1. Li₃AgV₂F₁₂ in P1, #1: r²SCAN net magnetic moment 0.11 μB per atom
2. tetragonal rutile vanadium dioxide, +2.4% biaxial strain in the (001) plane, other dimensions held: revTPSS net magnetic moment 0.33 μB per atom
3. Li2FeNi3O8 in R-3m, +0.75% biaxial strain in the (0001) plane: LDA net magnetic moment 0.01 μB per atom
4. BeCo2Si in Fm-3m, on the lattice of MnCo2Si: PBEsol net magnetic moment 0.00 μB per atom
5. MnFe₂Co₂ in Imm2, #44, -3% uniaxial strain along [100]: PBEsol (remark: doubtful) net magnetic moment 0.28 μB per atom
6. K₄CrPtF₁₂ in R-3m, #166: HSEsol net magnetic moment 0.11 μB per atom
7. ferrous selenide in P6₃mc, #186: LDA net magnetic moment 0.60 μB per atom
8. Mn₂ReCSn in P4/mmm, #123, +1% biaxial strain in the (001) plane: SCAN net magnetic moment 1.03 μB per atom
9. CsMn₄O₈ in I4/m, #87: PBE+U net magnetic moment 1.00 μB per atom
10. Co₃Pd in Imm2, #44, -3% uniaxial strain along [100], other dimensions held: r²SCAN net magnetic moment 1.45 μB per atom
11. Mn₃B in Cmcm, #63, on the lattice of Re3B: PBEsol net magnetic moment 2.14 μB per atom
12. MoSn₂Se₆ in C2/m, #12: rev-vdW-DF2 net magnetic moment 0.06 μB per atom
13. Li2Mn3RhO8 in R-3m: r²SCAN net magnetic moment 0.71 μB per atom
14. Bi2FeAlO6 in R3, +0.75% biaxial strain in the (0001) plane: LDA net magnetic moment 0.50 μB per atom
15. K₂CoC₂O₆ in Fdd2, #43: PBE+U net magnetic moment 0.27 μB per atom
16. ThFe₂ in Fd-3m, #227: r²SCAN+rVV10 net magnetic moment 1.24 μB per atom
17. K₂LiFe₃F₁₂ in C2/m, #12: r²SCAN net magnetic moment 0.28 μB per atom
18. ordered MnS₀.₅Te₀.₅ in R-3m, #166: PBEsol (remark: not the ground state) net magnetic moment 2.08 μB per atom
19. W2TaReS8 in P-6m2, +2% uniaxial strain along [11-20], other dimensions held: r²SCAN+D3(BJ) net magnetic moment 0.05 μB per atom
20. infinite-layer CaFeO₂ in P4/mmm, #123: r²SCAN net magnetic moment 0.90 μB per atom
21. NaTiSSe in Pmm2, #25, +3% biaxial strain in the (001) plane: r²SCAN net magnetic moment 0.25 μB per atom
22. FePtNi in P3m1, #156, on the lattice of FeCoNi: SCAN net magnetic moment 1.22 μB per atom
23. manganese metal in Im-3m, #229: r²SCAN net magnetic moment 1.18 μB per atom
24. double perovskite Ba₂NiMoO₆ in Fm-3m, #225, at 4 GPa: PBE net magnetic moment 0.20 μB per atom